Computed values

| Crystal | Space group | Case | Theory | Result |
|---|---|---|---|---|
| MoCoCu2 | Amm2 | +2% uniaxial strain along [100] | DFT (PBE) | magnetic moment 0.11 μB per atom |
| Ti4ZnSnN2 | P-6m2 | - | PET-OMAD-S (machine-learned potential) | V/N 13.3 Å³ per atom |
| rhombohedral AuAlPCl | R3m, rhombohedral | - | DFT (r2SCAN) | DOS within ~0.2 eV of E$_F$ 0.216 states/eV per atom; average Fermi velocity 4.387 10⁵ m/s |
| BaSrHf2O6 | Fm-3m | +1% biaxial strain in the (111) plane | DFT (PBE) | total energy per atom referenced to zero strain 2.571 meV atom⁻¹; avg. in-plane stress (+ = tension) 2.931 GPa |